Simulation summary

| Crystal | Case | Method | Remark | Vertical charge transition level above the In$_{0.5}$Ga$_{0.5}$As VBM (charge +2 → +1) [eV] | Relaxation energy after the vertical transition from charge +2 to +1 [eV] | Configuration-coordinate difference ΔQ between the +2 and +1 charge states [amu^½ Å] |
|---|---|---|---|---|---|---|
| In at the P site near the interface of pseudomorphic In$_{0.5}$Ga$_{0.5}$As on an InP(001) substrate | 8.1 Å into the InP from interface 1, at a site bonded to 4 In | HSE06 hybrid DFT | one site in one model; one charge is only metastable; not converged with the cell's size; this method missed its lab check | 0.09 | 0.30 | 5.7 |